## Ti2WMoC4 (R3m), (11-20) surface, 4.6 Å film
HSE06 hybrid DFT results
work function: 4.40 eV

## Ti3C (Immm), (010) surface, 12.5 Å film
BLYP results
work function: 2.73 eV

## trigonal MnNi3Ga2 (10-10) (P-3m1), film thickness 3.5 Å
HSE06 hybrid DFT results
work function: 4.33 eV

## rhombohedral Y4PtZn2Al (11-20) (R-3m), film thickness 12.4 Å
GGA-PBEsol results
work function: 3.59 eV